Computed values

compound; space group; method; enthalpy of formation [eV/atom]
Cs2Tb2HfTe6; C2/m; r²SCAN+rVV10; -1.47
Pt5Ag6; C2/m; r2SCAN; -0.03